DFT results

formula  space group  system  functional  max. site magnetic moment [μ_B]  lowest signed atom-resolved magnetic moment (positive along the largest moment) [μ_B]  summed site magnetic moments Σm_i per 10-atom cell [μ_B]
Co (cobalt metal)  Fm3̄m  unsupported 1.73-nm-thick nanosheet with (100) faces, made, 10 atomic layers  PBEsol  1.81  1.59  16.48